ordered In₀.₅Ga₀.₅N (space group I4̄2d), nitrogen-on-indium antisite, in equilibrium with the host's decomposition products | r2SCAN with HSE06 band edges | defect formation energy of the +2 charge state for EF at the valence band edge 4.92 eV | defect formation energy of the +1 charge state for EF at the valence band edge 5.45 eV